Simulation summary

crystal & case & theory & remark & ΔG$_{rxn}$ (100 °C, 1 bar) [kJ mol⁻¹] & ΔG$_{rxn}$ (200 °C, 1 bar) [kJ mol⁻¹] & ΔG$_{rxn}$ (300 °C, 1 bar) [kJ mol⁻¹] & ΔG$_{rxn}$ (400 °C, 1 bar) [kJ mol⁻¹] \\
\hline
gas-phase reaction MoOCl4 + SiF(OSiH3)3 → MoOCl3F + SiCl(OSiH3)3 & second reactant: a molecular model of a fluoride; surface modeled: silica & ωB97M-V//ωB97X-D3(BJ) & not checked against measurements & 26.4 & 24.9 & 23.5 & 22.2 \\
gas-phase reaction Hf(CH3O)3Cp + SiF(OH)(OSiH3)2 → Hf(OSiF(OSiH3)2)(CH3O)2Cp + CH3OH & second reactant: a molecular model of a silanol beside a fluoride; surface modeled: silica & ωB97M-V//ωB97X-D3(BJ) & not checked against measurements & -19.3 & -14.2 & -9.0 & -3.9 \\